[r2SCAN+rVV10] CaGe2P2 in #166, neutral interstitial Ar, 35 atoms per supercell: maximum host-atom displacement Δr_max = 1.272 angstrom
[r²SCAN] Cs2Mn3Se4 in #72, neutral Mn self-interstitial, 36 atoms per supercell (remark: not the ground state): maximum host-atom displacement Δr_max = 0.179 angstrom
[r²SCAN] RhNi4CuAl6 in Amm2, neutral H interstitial, 24-atom cell: maximum host-atom displacement Δr_max = 0.139 angstrom
[r²SCAN] BiAlF6 in R-3, neutral Kr interstitial, 32-atom cell: maximum host-atom displacement Δr_max = 0.896 angstrom
[r²SCAN] GaAl3AsSb3 in #38, neutral interstitial H, 32 atoms per supercell: maximum host-atom displacement Δr_max = 0.487 angstrom
[r²SCAN] Ca5CoO6 in #12, neutral Ca self-interstitial, 36 atoms per supercell: maximum host-atom displacement Δr_max = 2.479 angstrom
[r²SCAN] Ba2PdAu6Si in #166, neutral Ba self-interstitial, 30 atoms per supercell: maximum host-atom displacement Δr_max = 1.462 angstrom
[r²SCAN] In5P2AsSb2 in Cm, neutral H interstitial, 30-atom cell: maximum host-atom displacement Δr_max = 0.528 angstrom
[r²SCAN] SrNi3Si2 in #194, neutral interstitial B, 36 atoms per supercell: maximum host-atom displacement Δr_max = 0.558 angstrom
[r²SCAN] InGaP2 in #166, neutral P-site vacancy (next to 1 P), 32 atoms per supercell: maximum host-atom displacement Δr_max = 1.479 angstrom
[r²SCAN] La2Pd5P2 in #123, neutral P self-interstitial, 36 atoms per supercell: maximum host-atom displacement Δr_max = 1.053 angstrom
[HSE06] Hf3N2O3 in #36, neutral N self-interstitial, 32 atoms per supercell: maximum host-atom displacement Δr_max = 0.658 angstrom
[r²SCAN] Ag2Al in #189, neutral Al self-interstitial, 27 atoms per supercell: maximum host-atom displacement Δr_max = 1.267 angstrom
[r²SCAN] HfTiMo2N2 in #6, neutral interstitial B, 24 atoms per supercell: maximum host-atom displacement Δr_max = 0.151 angstrom
[r²SCAN] Fe5Ga3 in Cmmm, neutral H interstitial, 32-atom cell: maximum host-atom displacement Δr_max = 0.104 angstrom
[r²SCAN] Ga6AsSb5 in #5, neutral interstitial F, 36 atoms per supercell: maximum host-atom displacement Δr_max = 0.331 angstrom
[r²SCAN] Sr5Ga2Sb in Fmmm, neutral Sb-on-Ga antisite, 32-atom cell: maximum host-atom displacement Δr_max = 0.150 angstrom
[r²SCAN] V4Mo5 in #12, neutral vanadium-site vacancy (site 1 of 2), 36 atoms per supercell: maximum host-atom displacement Δr_max = 0.059 angstrom
[r²SCAN] Pd4NiAlP in #123, neutral Ni self-interstitial, 28 atoms per supercell: maximum host-atom displacement Δr_max = 0.522 angstrom
[r²SCAN] In4Ga2AlP7 in Cm, neutral In interstitial, 42-atom cell: maximum host-atom displacement Δr_max = 0.174 angstrom
[r²SCAN] La2Pd3InSn4 in #115, neutral In self-interstitial, 30 atoms per supercell: maximum host-atom displacement Δr_max = 1.357 angstrom
[HSE06] Na2B2Se7 in P-1, neutral O interstitial, 44-atom cell: maximum host-atom displacement Δr_max = 0.828 angstrom
[r²SCAN] FeCo4Pt5 in #47, neutral interstitial H, 40 atoms per supercell: maximum host-atom displacement Δr_max = 0.073 angstrom
[r²SCAN] Ti5P3 in #193, neutral interstitial H, 32 atoms per supercell: maximum host-atom displacement Δr_max = 0.019 angstrom
[HSE06] Zn4S3Te in #38, neutral Zn self-interstitial, 32 atoms per supercell: maximum host-atom displacement Δr_max = 1.076 angstrom
[r²SCAN] Ti3Cr2Si3 in P63/mcm, neutral H interstitial, 32-atom cell: maximum host-atom displacement Δr_max = 0.013 angstrom
[r²SCAN] Sc6InS4 in #11, neutral Sc self-interstitial, 44 atoms per supercell: maximum host-atom displacement Δr_max = 0.463 angstrom
[r²SCAN] AgGaAl5 in #123, neutral Al self-interstitial, 28 atoms per supercell: maximum host-atom displacement Δr_max = 2.639 angstrom
[r²SCAN] La2Pd4InGe3 in #115, neutral interstitial O, 30 atoms per supercell: maximum host-atom displacement Δr_max = 0.187 angstrom
[r²SCAN] Ca3FeN3 in P63/m, neutral Ca interstitial, 28-atom cell: maximum host-atom displacement Δr_max = 0.295 angstrom
[PBEsol] Y6FeIn2 in #189, neutral Y-site vacancy (14-fold site), 27 atoms per supercell: maximum host-atom displacement Δr_max = 1.151 angstrom
[PBEsol] Zn2SeTe in #8, neutral interstitial Li, 36 atoms per supercell: maximum host-atom displacement Δr_max = 0.153 angstrom